MoTiSiC3 (No. 156), neutral antisite C on the Mo sublattice (site 1 of 2), pure-element reservoirs, 48-atom supercell; r²SCAN+SOC (remark: doubtful: it includes the strain energy of another functional's geometry); E_form 1.54 eV
TaNbWMo (Cmm2), neutral Ta-on-W antisite, 36-atom cell, from the pure elements; r2SCAN meta-GGA; E_form 0.02 eV